DFT results

When the Pt3Sn/BAs(110) interface is calculated with r2SCAN, the specific interfacial energy is 0.73 J/m2.
We ran r2SCAN on the Ni2In3/6H-SiC(000-1) interface and found that its specific interfacial energy is 1.64 J/m2.
When the Mg3La/AlN(000-1) interface is calculated with r2SCAN, the specific interfacial energy is 1.56 J/m2.
We ran r2SCAN on the Nb4N5/4H-SiC(000-1) interface and found that its specific interfacial energy is 0.78 J/m2.
We ran r2SCAN on the ZrRh3/GaN(000-1) interface and found that its specific interfacial energy is 1.27 J/m2.
We ran r2SCAN on the YB12/Ga2AsP(001) interface and found that its specific interfacial energy is 1.40 J/m2.
We ran r2SCAN on GdSi on Si(110), with segregated Zr and found that its specific interfacial energy is 0.39 J/m2.
We ran r2SCAN on the HfZn2/ZnSe(110) interface and found that its specific interfacial energy is 1.13 J/m2.